hexagonal MoAs in P6̄m2 was studied in LDA, where its D(E) averaged from about 0.4 eV below to about 0.4 eV above E_F equals 0.498 states/eV per atom.

Within GGA-PBEsol, D022 Pd₃V in I4/mmm is found to have a D(E) averaged from about 0.4 eV below to about 0.4 eV above E_F of 0.899 states/eV per atom, a spin polarization near the Fermi level of 12.70 % and a largest atomic spin magnetic moment of 0.289 μB.

A Rh substitutional on Nb (Rh_Nb) in hexagonal Nb₃S₄ in P6₃/m (sublattice concentration 1/12) was studied in GGA-PBEsol, where its D(E) averaged from about 0.4 eV below to about 0.4 eV above E_F equals 0.438 states/eV per atom.

Within HSE12s, 1T-PdSe₂ is found to have a D(E) averaged from about 0.4 eV below to about 0.4 eV above E_F of 0.301 states/eV per atom.

Within GGA-PBEsol, Ga substituting for As in ZrPt5As in P4/mmm (1 in 4) is found to have a D(E) averaged from about 0.4 eV below to about 0.4 eV above E_F of 0.356 states/eV per atom.

Within r²SCAN, a Bi substitutional on Nb (Bi_Nb) in orthorhombic NbCa₅N₄F₂ in Amm2 (sublattice concentration 1/4) (remark: doubtful: the cells may differ in a second way, such as a distortion that only some of them made, so their differences needn't come from the stated change) is found to have a D(E) averaged from about 0.4 eV below to about 0.4 eV above E_F of 0.135 states/eV per atom.

rhombohedral Ni₂InBiO₆ in R3 was studied in SCAN+rVV10 (remark: doubtful: the cells may be in different spin or electronic states, so their differences needn't come from the stated change), where its D(E) averaged from about 0.4 eV below to about 0.4 eV above E_F equals 0.383 states/eV per atom.

Within rMS-RPBEl, a neutral Hf monovacancy (V_Hf) (site 1 of 5) in tetragonal Al₃ZrHf₁₂ in P4/mmm (32 atoms/cell) is found to have a D(E) averaged from about 0.4 eV below to about 0.4 eV above E_F of 0.992 states/eV per atom.

Within HSE, Ti2SiSb3 in P-4m2 is found to have a D(E) averaged from about 0.4 eV below to about 0.4 eV above E_F of 0.313 states/eV per atom.

An O substitutional on N (O_N) in orthorhombic Zr₃GeN in Cmcm (sublattice concentration 1/6) was studied in r²SCAN+D3(BJ)-ATM, where its D(E) averaged from about 0.4 eV below to about 0.4 eV above E_F equals 0.413 states/eV per atom.

Ni substituting for Co in Co3Si in P63/mmc (1 in 18) was studied in rev-vdW-DF2, where its D(E) averaged from about 0.4 eV below to about 0.4 eV above E_F equals 1.305 states/eV per atom.

Neutral antisite Sn on the Rh sublattice (Sn_Rh) in rhombohedral SnRh₃Sr₂ in R3̄m (24 atoms/cell) was studied in r²SCAN, where its D(E) averaged from about 0.4 eV below to about 0.4 eV above E_F equals 0.508 states/eV per atom.